La$_5$Zn$_2$Sn intermetallic (space group I4/mcm, No. 140) was studied in r²SCAN, where its formation enthalpy equals -0.4 eV per atom.
Within r2SCAN+rVV10, TbUSe4 (space group C2/m, no. 12) is found to have a formation enthalpy of -1.6 eV per atom.
WRhZn intermetallic (space group P4/nmm, No. 129) was studied in r²SCAN, where its formation enthalpy equals -0.2 eV per atom.
Within r2SCAN+rVV10, potassium scandium chloride (K$_3$ScCl$_6$) (space group P2$_1$/c, No. 14) is found to have a formation enthalpy of -2.4 eV per atom.